DFT results

- ALD surface step MoCl$_{5}$* + Al* → MoCl$_{4}$* + AlCl* on Mo(110) with 14.3 nm⁻² of preadsorbed Al, 1.12 nm² cell: r2SCAN+rVV10//rev-vdW-DF2 (remark: the same calculation in rev-vdW-DF2 missed its lab check on clean surfaces' barriers; a lower path, on which other bonds change too, may exist; the clean surface's value is doubtful) difference in gas-referenced transition-state energy between the covered and clean surfaces (covered − clean) 3.04 eV
- SiH$_{2}$I$_{2}$* dissociation to SiH$_{2}$I* + I* on the Co/Si termination of CoSi(100), I-precovered at 5.1 nm⁻², 1.17 nm² cell: r2SCAN+rVV10//rev-vdW-DF2 (remark: the same calculation in rev-vdW-DF2 missed its lab check on clean surfaces' barriers; the layer rearranges into a higher form than its reference, and a lower one may exist; the search may have missed a lower arrangement of the layer; only an estimate, as no saddle converged; the slab's lower magnetic state isn't used; it binds differently on the clean surface) difference in gas-referenced transition-state energy between the covered and clean surfaces (covered − clean) 3.45 eV
- reaction Ni(CH2CHCH2)(Cp)* → Ni(Cp)* + CH2CHCH2* on Ni-terminated δ-Ni2Si(100) (axes b < a < c) precovered with 3.8 Cl per nm², 1.05 nm² cell: rev-vdW-DF2 (remark: this method missed its lab check on clean surfaces' barriers; the barrier may be too high, as the path starts above the reactants' lowest state; the layer rearranges into a higher form than its reference, and a lower one may exist; the clean surface's value is doubtful) difference in gas-referenced transition-state energy between the covered and clean surfaces (covered − clean) 1.27 eV
- the reaction HCOOH* → HCO* + OH* on Ru(0001) precovered with 1.3 hfac per nm², 1.59 nm² cell, hfac: hexafluoroacetylacetonate: rev-vdW-DF2 (remark: this method missed its lab check on clean surfaces' barriers; the clean surface's cell may differ in width) difference in gas-referenced transition-state energy between the covered and clean surfaces (covered − clean) -0.16 eV
- SiHCl$_{3}$* → SiCl$_{3}$* + H* on Cl-precovered Ni/Si-terminated NiSi(111) (6.9 Cl/nm²), 1.16 nm² cell: optB88-vdW//rev-vdW-DF2 (remark: the same calculation in rev-vdW-DF2 missed its lab check on clean surfaces' barriers; the barrier may be too high, as the path starts above the reactants' lowest state; the layer rearranges into a higher form than its reference, and a lower one may exist; it binds differently on the clean surface) difference in gas-referenced transition-state energy between the covered and clean surfaces (covered − clean) 0.83 eV
- Si$_{2}$Cl$_{6}$* dissociation into SiCl$_{2}$SiCl$_{3}$* and Cl* on Si-terminated NbSi$_{2}$(10$\bar{1}$2) with 5.2 preadsorbed Br atoms per nm², 1.53 nm² cell: optB88-vdW//rev-vdW-DF2 (remark: the same calculation in rev-vdW-DF2 missed its lab check on clean surfaces' barriers; DFT didn't follow the whole path; it binds differently on the clean surface) difference in gas-referenced transition-state energy between the covered and clean surfaces (covered − clean) 0.56 eV
- reaction Rh(CH2CHCHCH2)(Cp)* → Rh(cyclo[CCHCHCHCH])(CH2CHCHCH2)* + H* on Rh(211) precovered with 11.2 H per nm², 1.78 nm² cell: r2SCAN+rVV10//rev-vdW-DF2 (remark: the same calculation in rev-vdW-DF2 missed its lab check on clean surfaces' barriers; the slab's lower magnetic state isn't used; it binds differently on the clean surface) difference in gas-referenced transition-state energy between the covered and clean surfaces (covered − clean) 0.94 eV
- CH$_{3}$CH(CH$_{2}$)CH$_{3}$ elimination from Al(CH$_{3}$CH(CH$_{2}$)CH$_{3}$)3* to Al(CH$_{3}$CH(CH$_{2}$)CH$_{3}$)2* + CH$_{3}$CH(CH$_{2}$)CH$_{3}$* on Al/Sc-terminated Al$_{3}$Sc(111) with an I precoverage of 5.4 per nm², 2.03 nm² cell: r2SCAN+rVV10//rev-vdW-DF2 (remark: the same calculation in rev-vdW-DF2 missed its lab check on clean surfaces' barriers; the saddle has no imaginary mode on a rigid slab; it binds differently on the clean surface) difference in gas-referenced transition-state energy between the covered and clean surfaces (covered − clean) 1.45 eV
- reaction Ru(Me-amd)2(CO)2* → Ru(CH3NC(CH3)NCH2)(Me-amd)(CO)2* + H* on Al-terminated RuAl(100) precovered with 22.3 Ru per nm², 1.61 nm² cell, Me-amd: N,N'-dimethylacetamidinate: r2SCAN+rVV10//rev-vdW-DF2 (remark: the same calculation in rev-vdW-DF2 missed its lab check on clean surfaces' barriers; may include the slab's own magnetism; the search may have missed a lower arrangement of the layer; it binds differently on the clean surface) difference in gas-referenced transition-state energy between the covered and clean surfaces (covered − clean) -5.82 eV
- CH$_{3}$CH$_{2}$OH* → CH$_{2}$CH$_{2}$OH* + H* on acac-precovered Ir(111) (3.1 acac/nm²), 1.61 nm² cell, acac: acetylacetonate: RPBE//rev-vdW-DF2 (remark: the layer has a lower arrangement that the search missed; the layer rearranges into a higher form than its reference, and a lower one may exist; the search may have missed a lower arrangement of the layer; the clean surface's cell may differ in width) difference in gas-referenced transition-state energy between the covered and clean surfaces (covered − clean) 1.48 eV
- Ni(CH$_{2}$CHCH$_{2}$)$_{2}$* dissociation into Ni(CH$_{2}$CHCH$_{2}$)(CH$_{2}$CCH$_{2}$)* and H* on Si-terminated NiSi$_{2}$(111) with 15.6 preadsorbed Ni atoms per nm², 1.15 nm² cell: optB88-vdW//rev-vdW-DF2 (remark: the same calculation in rev-vdW-DF2 missed its lab check on clean surfaces' barriers; it binds differently on the clean surface) difference in gas-referenced transition-state energy between the covered and clean surfaces (covered − clean) 0.17 eV
- the reaction SiH3CH3* → CH3* + SiH3* on Si-terminated MnP-type RhSi(011) (axes b < a < c) precovered with 12.6 Si per nm², 1.58 nm² cell: RPBE//rev-vdW-DF2 (remark: the search may have missed a lower arrangement of the layer; it binds differently on the clean surface) difference in gas-referenced transition-state energy between the covered and clean surfaces (covered − clean) -0.18 eV